Computed values

compound & space group & functional & average DOS within approximately ±0.2 eV of the Fermi level [states/eV per atom] & spin polarization near the Fermi level [%] & largest local spin magnetic moment μ$_{spin}$ [Bohr magnetons] \\
\hline
FeCoNi2B2 & Fmm2 & rVV10 & 0.963 & -37.87 & 1.948 \\